Simulation summary

PBEsol run on tetragonal Li3Cl2F in I4/mmm (remark: doubtful) finished: orientationally averaged effective hole mass (harmonic average) = 1.054 m_e